First-principles data

r²SCAN run on BaAu2Ge2 [I4/mmm, no. 139], Au-197 Mossbauer data finished: quadrupole splitting (Au) = -0.13 mm/s, field gradient Vzz (Au) = -1.23 ×10²¹ V/m², field gradient's asymmetry (Au) = 0.00
r²SCAN with spin–orbit coupling run on Ti4CoNi3 [Pmma] finished: orbital moments (spins along c, Co) = 0.048 μB
r²SCAN+rVV10 run on ordered Mg0.5Hg0.5SnAs2 [I-4, no. 82] finished: quadrupole coupling size (Hg) = 27.6 MHz, highest NQR line (Hg) = 13.8 MHz
r²SCAN with spin–orbit coupling run on YMn2Al2C [P4/mmm, no. 123] finished: orbital moments (spins along c, Mn) = 0.010 μB, orbital moments (spins along c, Al) = -0.002 μB, orbital moments (spins along a, Mn) = 0.011 μB, orbital moments (spins along a, Al) = -0.001 μB
r²SCAN+U run on Ag3CoF7 [P1] finished: energy above hull = 12 meV/atom, density = 5.69 g/cm³
r²SCAN run on Ti2TaIr [P42/mmc, no. 131] finished: field gradient Vzz (Ir) = -8.45 ×10²¹ V/m², field gradient's asymmetry (Ir) = 0.80, quadrupole coupling size (Ir) = 167 MHz, highest NQR line (Ir) = 91.9 MHz
r²SCAN run on SrCaPdAu [Amm2], 197Au Mössbauer spectrum finished: quadrupole splitting (Au) = 2.20 mm/s, field gradient Vzz (Au) = 20.7 ×10²¹ V/m², field gradient's asymmetry (Au) = 0.09
r²SCAN+rVV10 with HSE06 band edges run on 1L-hafnium triselenide/1L-platinum dioxide finished: electron barrier from the lower sheet into the upper = -0.046 eV
r²SCAN+rVV10 shifted to the HSE06 gap run on CsNpTe2 [R-3m, no. 166] finished: direct absorption at 589 nm = 12 per μm
HSE run on LiPtTeO6 [P-31c, no. 163] finished: sizes of the largest moments within atomic spheres (Pt) = 0.32 μB, sizes of the largest moments within atomic spheres (O) = 0.26 μB
r²SCAN with HSE06 band edges run on rhombohedral barium titanium oxide [R3m, no. 160], Cr interstitial defect (Cr_{i}) (remark: further charges may be stable) finished: transition level above valence band (+6/+5) = 0.63 eV, transition level above valence band (+5/+4) = 0.99 eV
r²SCAN with HSE06 band edges run on wadsleyite (dimagnesium silicate), Si vacancy (VSi), under the most favorable growth conditions for the defect finished: formation energy with Fermi level at valence band top (charge +2) = 4.04 eV, formation energy with Fermi level at valence band top (charge +1) = 4.88 eV, formation energy with Fermi level at valence band top (charge 0) = 6.66 eV, formation energy with Fermi level at valence band top (charge -1) = 9.94 eV